Simulation summary

Y2PtCu [P2_1/m] was studied in r²SCAN, where its width of the photon-energy range with hyperbolic dispersion equals 0.00 eV and its mean ε2 over 800–2500 nm (interband only, no Drude term) equals 39.
C18H36Cl4N8O6Pt [P-1] was studied in r²SCAN+rVV10, where its electron occupation of the 2p subshell per nitrogen atom equals 3.3, its N 2p-band center vs. VBM (occupied states) equals -4.18 eV, its electron occupation of the 1s subshell per hydrogen atom equals 0.6, its H 1s-band center vs. VBM (occupied states) equals -4.95 eV, its electron occupation of the 5d subshell per platinum atom equals 7.9 and its Pt 5d-band center vs. VBM (occupied states) equals -3.61 eV.